| Formula | Space group | Case | Functional | Remark | Result |
|---|---|---|---|---|---|
| Sn4PbS2Se3 | Imm2 | under an applied pressure of 3 GPa | PET-OMat-S (machine-learned potential) | - | lowest optical phonon at the zone centre (negative if imaginary) -53.86 cm⁻¹ |
| Ag2ScInS4 | I-4 | [001]–[100] shear strain: +2.4% | PBEsol0+SOC | - | computed smallest direct gap 3.248 eV |
| Sn7Ge4Si | P3m1 | biaxially strained by +2.4% in the (0001) plane, cell otherwise fixed | DFT-r2SCAN | - | density of states within about 0.4 eV of the Fermi level 0.099 states/eV per atom; energy relative to the unstrained cell 12.56 meV/atom; mean in-plane stress, positive in tension 2.664 GPa |
| Cu2Ga2TeS3 | C2 | - | DFT-PBEsol | - | computed band gap 0.6 eV |
| Ag3Ga | Pm-3m | - | PET-OMAD-S (machine-learned potential) | - | volume 16 Å³/atom |
| GeSe2 | Pbcn | - | DFT-PBEsol | - | density of states within about 0.4 eV of the Fermi level 0.166 states/eV per atom; highest zone-centre vibration of the computed cell 234.0 cm⁻¹ |
| SrPd2Sn2 | I4/mmm | - | PET-OMAD-S (machine-learned potential) | - | lowest optical phonon at the zone centre (negative if imaginary) -35.95 cm⁻¹ |
| K2NaI2Br | Immm | - | rSCAN | doubtful: it includes the strain energy of another functional's geometry | formation energy -1.8 eV/atom |